Calculated properties

| crystal | symmetry | system | method | remark | result |
|---|---|---|---|---|---|
| SrS$_3$ (strontium sulfide) | P$\bar{4}$2$_1$m | (100)-oriented surface, 6.7 Å film | r2SCAN | - | valence band maximum below the vacuum level 5.61 eV |
| pyrite-type N$_2$Sn(001) slab | - | 5.1 Å film | HSE06 | - | calculated direct band gap 1.747 eV |
| SSbSc$_2$(11$\bar{2}$0) slab | R3m | 5.6 Å film | HSE06 | doubtful: it includes the strain energy of another functional's geometry | E$_{surf}$ 0.97 J m-2 |
| WAgCu | - | (100) film, about 11 Å thick, with Au for the outermost Ag | AM05 | - | work function φ 4.27 eV |
| ordered Sn$_{0.5}$Ge$_{0.5}$Se$_{0.625}$Te$_{0.375}$ | Pm | sheet, 1 layer | HSE06 | doubtful | electron affinity 3.50 eV |
| Sc$_4$C$_3$ (scandium carbide) | I$\bar{4}$3d | germanium replacing carbon, 1 in 12 | PBEsol | - | substitution energy E$_{sub}$ 0.99 eV |
| Pd-Ag-Zn compound Pd$_2$AgZn | P4/mmm | neutral silver vacancy defect, 32-atom cell | LDA (VWN) | - | average DOS within approximately ±0.4 eV of the Fermi level 0.274 states/eV per atom |
| CrCo$_5$As (chromium cobalt arsenide) | P4/mmm | neutral chromium vacancy defect, 28-atom cell | r2SCAN | doubtful | average DOS within approximately ±0.4 eV of the Fermi level 0.910 states/eV per atom; spin polarization around the Fermi energy -69.39 %; total spin magnetic moment of the cell 15.17 μB; highest spin magnetic moment among all atomic sites 2.715 μB |